Si(111), with one H on each top Si atom, etch step (*Si)3Si(OH) + H2O(g) → (*Si)2Si(OH)2 + *SiH (H2O breaking the Si-Si back bond), 1.15 nm² cell | HSE06-D3(BJ)//r²SCAN+rVV10 with a ωB97M-V cluster correction (remark: not checked against measurements) | adsorption energy before reaction (negative if bound) -0.40 eV | reaction energy (from the separated reactants to the product) -0.23 eV
Si dangling bond (backed by three Si) with As in place of the Si near the interface of SiO2 on Si0.75Ge0.25(001) strained to Si, 0.8 Å into the Si0.75Ge0.25 from interface 2 | r²SCAN (remark: one site in one model; shallow levels aren't counted) | stable charge across the gap of Si0.75Ge0.25 0.00 e